{"formula": "InP (110) [F4̄3m] with a LiI (110) [Fm3̄m] overlayer, fit 2", "xc": "r²SCAN+rVV10 with HSE06 band edges", "valence-band edge of LiI above that of InP [eV]": -1.04, "conduction-band edge of LiI above that of InP [eV]": 2.54}
{"formula": "ScNiBi (100) [F4̄3m] with a LiI (100) [Fm3̄m] overlayer, fit 3", "xc": "r²SCAN+rVV10 with HSE06 band edges", "valence-band edge of LiI above that of ScNiBi [eV]": -3.53, "conduction-band edge of LiI above that of ScNiBi [eV]": 1.23}